Simulation summary

When Hf4Mn [I4/m, #87] is calculated with WC, the density of states within about 0.2 eV of the Fermi level is 0.964 states/eV per atom.

When Ca6Zn2N [Fm-3m, #225] is calculated with HSE06 hybrid DFT (remark: doubtful), the density of states within about 0.2 eV of the Fermi level is 0.600 states/eV per atom.

We ran HSE12s on MoCo3B2 [P6/mmm, #191] and found that its density of states within about 0.2 eV of the Fermi level is 0.289 states/eV per atom.

When In2AlBN4 [P-6m2, #187] is calculated with r2SCAN meta-GGA, the density of states within about 0.2 eV of the Fermi level is 0.024 states/eV per atom.

We ran PBEsol+SOC on MnMo [P4/nmm, #129] (at the lattice parameters of MnCr) and found that its density of states within about 0.2 eV of the Fermi level is 1.245 states/eV per atom, its largest spin moment on one atom is 0.765 μB and its largest orbital moment on one atom, in size is 0.007 μB.

We ran DFT (PBEsol) on CuTl5 [P4/mmm, #123] (at the lattice parameters of CuIn5) (remark: doubtful) and found that its density of states within about 0.2 eV of the Fermi level is 0.399 states/eV per atom.

When LaRhAuGa2 [P4/nmm, #129] is calculated with rVV10, the density of states within about 0.2 eV of the Fermi level is 0.804 states/eV per atom.

When SbNiF6 [R-3] (at 6 GPa) is calculated with TM, the density of states within about 0.2 eV of the Fermi level is 0.279 states/eV per atom, the spin polarisation near the Fermi level is -72.15 % and the largest spin moment on one atom is 1.606 μB.